First-principles data

compound & case & functional & remark & result \\
\hline
solid Fe(C5Me5)2 & molecular crystal, space group Cmce, 2 formula units per primitive cell & r²SCAN+rVV10//rev-vdW-DF2 & the same calculation in rev-vdW-DF2 missed its lab check on differences between like compounds & static sublimation energy (no vibrations) 119.5 kJ/mol; sublimation enthalpy at 298 K 115.5 kJ/mol \\
sublimation Al2(NEt2)2(tBu)2Cl2(s) → Al2(NEt2)2(tBu)2Cl2(g) & P$\bar{1}$ molecular crystal, 1 f.u. per primitive unit cell, hypothetical packing using the Ga analogue as template & rev-vdW-DF2 & this method missed its lab check on differences between like compounds; this functional's sublimation energies depend on the pseudopotentials & static sublimation energy (no vibrations) 138.8 kJ/mol; sublimation enthalpy at 298 K 135.9 kJ/mol; energy to separate the crystal into unrelaxed molecules 140.2 kJ/mol; energy change of a free molecule on relaxing from its shape in the crystal -1.4 kJ/mol \\
sublimation Al2(C7H13N2)2(Me)4(s) → Al2(C7H13N2)2(Me)4(g) (C7H13N2 has SMILES CC(C)[N-]C1=NCCC1) & molecular solid crystallizing in P21/c, primitive cell containing 2 formula units & r²SCAN-D4//rev-vdW-DF2 & the same calculation in rev-vdW-DF2 missed its lab check on differences between like compounds & static sublimation energy (no vibrations) 132.0 kJ/mol; sublimation enthalpy at 298 K 126.9 kJ/mol; D4 dispersion part of the static sublimation energy 84.4 kJ/mol \\
solid Hf(C11H19O4)2(NEt2)2 (C11H19O4 has SMILES CC(C)(C)OC(=O)C=C([O-])OC(C)(C)C) & molecular solid, space group P$\bar{1}$, 4 f.u. per primitive cell, ordered approximation to the disordered crystal & r²SCAN+rVV10//rev-vdW-DF2 & the same calculation in rev-vdW-DF2 missed its lab check on differences between like compounds & static sublimation energy (no vibrations) 177.7 kJ/mol; sublimation enthalpy at 298 K (estimated as the static energy minus 2RT) 172.7 kJ/mol \\